Simulation summary

tetragonal MoS2 in P42/mnm
functional: DFT-r2SCAN
lowest zone-center optical phonon frequency (negative if imaginary): -52.21 cm⁻¹

cubic CdRh2In in Fm-3m
functional: PET-OMAD-S (machine-learned potential)
lowest zone-center optical phonon frequency (negative if imaginary): 152.8 cm⁻¹

trigonal Pb3GeSn2 in P3m1
functional: PET-OMAD-S (machine-learned potential)
lowest zone-center optical phonon frequency (negative if imaginary): 19.69 cm⁻¹

tetragonal VW7 in P4/mmm
functional: DFT-PBEsol
lowest zone-center optical phonon frequency (negative if imaginary): 130.6 cm⁻¹
phonon-limited basal-plane resistivity at 300 K: 4.645 uOhm cm
ρph(300 K) along c: 5.021 uOhm cm
λ: 0.206
electron MFP at 300 K: 21.69 nm